{"compound": "a-HfO2 with a surface OH coverage of 6.7 per nm²", "system": "bis(cyclopentadienyl)dimethylhafnium adsorbed on a full inhibitor layer of trimethoxy(propyl)silane (bound by Si(nPr)(OMe)3 + H* → SiC5H13O2* + CH4O; 2.5 per nm²), less one molecule per cell,, surface cell area 1.19 nm², p = 10 Pa", "method": "transition-state theory on HSE06-D3(BJ)//r2SCAN+rVV10", "remark": "not checked against measurements; one patch of a glass that a learned potential made; with estimated vibrations", "log10 of the equilibrium fractional coverage by the intact molecule at 250 °C, ignoring reactions": -3.7}
{"compound": "reaction RhCl* + H* → Rh* + HCl* on Si-terminated MnP-type RhSi(011) (axes b < a < c)", "method": "harmonic transition-state theory on optB88-vdW//rev-vdW-DF2", "remark": "the same calculation in rev-vdW-DF2 missed its lab check on barriers", "common logarithm of the rate constant of the forward reaction in s⁻¹ per site, at 200 °C and unit coverages": -1.3, "common logarithm of the rate constant of the forward reaction in s⁻¹ per site, at 300 °C and unit coverages": 1.4, "common logarithm of the rate constant of the forward reaction in s⁻¹ per site, at 400 °C and unit coverages": 3.3, "log10 of the site-normalized backward rate constant in s⁻¹ at unit coverages, 300 °C": 12.3}
{"compound": "substitutional F at the O site in a-InGaZnO with In:Ga:Zn = 5:1:3", "system": "O site with d(O–Ga) = 1.79 Å, d(O–Zn) = 1.88 Å, d(O–In) = 2.10 Å in the defect-free cell", "method": "HISS", "remark": "a learned potential made the glass; not checked against measurements; one site in one model; includes a lasting rearrangement of the glass", "(+/−) CTL below the CBM [eV]": -0.92}
{"compound": "non-crystalline In–Ga–Zn oxide with [In]:[Ga]:[Zn] = 3:2:1", "system": "H atom (neighbours In at 1.85 Å (which has 4 O), In at 2.12 Å (5 O); nearest O at 2.67 and 2.72 Å) at an O vacancy holding one H (charge +1; as H on metal; the missing O was bonded to 3 In and 1 Ga; nearest metals In at 1.9 Å, In at 2.2 Å, In at 2.6 Å, Ga at 2.7 Å and In at 3.8 Å)", "method": "HSE06 on r2SCAN geometries", "remark": "such values missed their lab check, which had only other elements; a learned potential made the glass", "C_Q(²H) [MHz]": 0.035, "quadrupolar asymmetry parameter η_Q": 0.58}
{"compound": "gas-phase dissociative electron attachment e⁻ + ZrH(NHMe)3 → Zr(NHMe)3 + H⁻", "method": "PBE0-D3(BJ)//ωB97X-D3(BJ)", "remark": "not checked against measurements", "0 K thermochemical limit for the reaction [eV]": 2.42}
{"compound": "cubic zinc sulfide (ZnS)", "space_group": "No. 216", "system": "30° Shockley partials, Burgers vector 1/6⟨112⟩, line along ⟨110⟩, glide plane (111), core structure: glide set, unreconstructed, dipole array with cores 18 Å apart", "method": "HSE06 on r2SCAN geometries", "remark": "this method missed its lab check", "highest occupied level relative to the bulk VBM, over both cores (bulk band gap 3.38 eV) [eV]": 1.05, "lowest empty electronic level of the two cores, referenced to the bulk E_v (E_g,bulk = 3.38 eV) [eV]": 3.14}
{"compound": "H2 adsorbed on Si-terminated CoSi2(111) with 16.1 × 10¹⁴ atoms/cm² of predeposited Si", "system": "slab area 1.12 × 10⁻¹⁴ cm² per cell", "method": "RPBE//rev-vdW-DF2", "remark": "the same calculation in rev-vdW-DF2 missed its lab check on clean surfaces", "adsorption energy, with more negative values meaning stronger binding [eV]": 0.02, "change in E_ads with respect to the pristine surface (positive = less strongly bound) [eV]": 0.00}
{"compound": "bare TiN(100)", "system": "O atom (bonded to C and Hf, and to Ti of the surface; one of 4 alike) of intact adsorbed Hf(OMe)4, coverage 0.86 per nm²", "method": "PBEsol ΔSCF on r2SCAN+rVV10 geometries", "remark": "not checked against measurements; the hole is probably overscreened in this small cell", "core-level O 1s binding-energy shift (relative to O bonded to C and Hf in gaseous Hf(OMe)4, after adding the adsorbate-free surface's work function) [eV]": -1.61}
{"compound": "CoCp2 adsorbed on Ir(111), with a quarter layer of O in fcc hollows (2×2)", "system": "coverage 0.98 per nm², intact", "method": "r2SCAN+rVV10", "remark": "not checked against measurements", "E_ad (negative values indicate attraction to the surface) [eV]": -1.88}
{"compound": "cubic ruthenium monosilicide (RuSi)", "space_group": "No. 221", "system": "V_Si–C complex, C coordinated by 1 Si and 4 Ru", "method": "RPBE on rescaled r2SCAN geometries", "remark": "not checked against measurements", "vacancy trapping energy of interstitial carbon neglecting zero-point energy (positive when trapping is favorable) [eV]": 0.87, "C–vacancy binding energy (relative to interstitial C, positive for attraction, with r2SCAN ZPE correction) [eV]": 0.88}
{"compound": "zinc-blende silicon carbide", "system": "P_i, defect charge +5, carrier-phonon scattering not included", "method": "PBEsol (partly with r2SCAN force constants) + T-matrix and Boltzmann transport", "remark": "the same calculation in r2SCAN missed its lab check on dopants that give free carriers; the defect's scattering is probably a little low; may not be converged in the phonon mesh", "κ_lat(300 K) at a defect concentration of 1×10¹⁷ cm⁻³ [W/m·K]": 479, "κ_L at room temperature with 1 × 10¹⁸ defects/cm³ [W/m·K]": 450, "phonon contribution to the thermal conductivity at room temperature with 1 × 10¹⁹ defects per cm³ [W/m·K]": 334, "300 K lattice thermal conductivity at a defect density of 1E20 cm-3 [W/m·K]": 158}
{"compound": "Pca2₁ ZrO2 with 6.25% Sr on cation sites, compensated by vacancies on 3.12% of O sites", "system": "σ = 0, single SQS configuration, Zr30Sr2O62", "method": "DFT-r2SCAN", "remark": "not checked against measurements", "Hill-averaged bulk modulus [GPa]": 185, "shear modulus (Voigt–Reuss–Hill average) [GPa]": 90}
{"compound": "substitutional W at the Al site 4.4 Å below the Al/Ir-terminated IrAl(110) surface", "method": "BEEF-vdW on rescaled rev-vdW-DF2 geometries", "remark": "the same calculation in rev-vdW-DF2 missed its lab check on pure metals", "W-for-Al substitution energy vs. solid tungsten and aluminum [eV]": 3.29}
{"compound": "bare C54 TiSi2(001) surface", "system": "MoO2Cl2 adsorbed on a full inhibitor layer of butanethiol (bound by BuSH → C4H9S* + H*; 5.1 per nm²), less one molecule per cell,, 1.57 nm² of surface per supercell", "method": "optB88-vdW//r2SCAN+rVV10", "remark": "not checked against measurements; the slab has a lower form", "E_ads of the molecule (negative = bound) [eV]": -1.93}
{"compound": "parallel HfS2-on-ZrS2 heterobilayer sliding from the AbC AbC to the AbC BcA configuration", "system": "stacking listed bottom to top, anions in uppercase, layers strained to a common in-plane lattice constant", "method": "HSE06-D3(BJ) on r2SCAN+rVV10 geometries", "remark": "not checked against measurements", "electrostatic potential step change (top − bottom, in vacuum) [mV]": -11.1, "switchable vertical polarization in 2D (half the absolute difference in areal dipole density between the two states) [pC/m]": 0.049}
{"compound": "amorphous InGaZnO4", "system": "In atom (neighbours O at 2.11, 2.14, 2.16, 2.20 and 2.27 Å; nearest metal In at 3.22 Å; 4.95 Å from the defect) at an O vacancy (charge +1; the missing O was bonded to 1 In, 1 Ga and 2 Zn; nearest metals Ga at 1.9 Å, Zn at 2.2 Å, Zn at 2.3 Å, In at 2.4 Å and Zn at 3.3 Å)", "method": "DFT-r2SCAN", "remark": "not checked against measurements; a learned potential made the glass; it may ionize in a larger cell; this method's Ga and In couplings were 30 to 70% too small in two measured radicals; the isotropic part lacks core polarization; this form is never the stable one in HSE06", "Fermi contact term for ¹¹⁵In [MHz]": 214, "smallest-magnitude eigenvalue of the In-115 hyperfine matrix [MHz]": 212, "¹¹⁵In hyperfine interaction along the principal axis of second-strongest coupling [MHz]": 212, "¹¹⁵In hyperfine interaction along the principal axis of strongest coupling [MHz]": 219}